monoclinic Lu2Si2O7 (C2/m) was studied in an optimally tuned hybrid (PBE-based), where its SR exact-exchange weight from optimal tuning equals 33.6 % and its quadratic spread of the Wannier function used to tune the functional equals 0.93 Å². hexagonal ScInSb2 (P63/mmc) was studied in r²SCAN+rVV10, where its D_calc equals 6.17 g/cm^3, its E_compound − E_competing phases equals 254 meV/atom, its crystal binding energy relative to isolated atoms equals 3.52 eV atom⁻¹ and its DOS at the Fermi level equals 0.55 per eV per atom. RbNaO (P4/nmm) was studied in DFT (r2SCAN), where its modulus of rigidity equals 18 GPa and its elastic modulus equals 47 GPa. a monoclinic HgGeSe(10-1) slab (P21/m) was studied in r²SCAN+rVV10, where its work function Φ equals 4.4 eV.